First-principles data

With HSE06, we obtain for ReAu3Cu [C2/c] (-3% biaxial strain in the (100) plane) (remark: doubtful: the cells may differ in a second way, such as a distortion that only some of them made, so their differences needn't come from the stated change) a volume of 15.8 Å³ per atom.
Calculations on magnesium indium selenide [I-4] with LAK yield a volume of 29.9 Å³ per atom.
Calculations on YNbN2 [P3m1] (P3m1 order with 12% unlike pairs) with PBEsol yield a volume of 12.1 Å³ per atom.
Calculations on K6Na6BiAs3 [Cm] with r2SCAN yield a volume of 32.1 Å³ per atom.